When GaCu2Mn in Fm-3m is calculated with HSE, the near-Fermi-level density of states (DOS, window half-width ≈ 0.2 eV) is 0.238 states/eV per atom, the spin polarisation in the vicinity of the Fermi level is -13.16 % and the maximum local spin moment is 4.144 μ_B.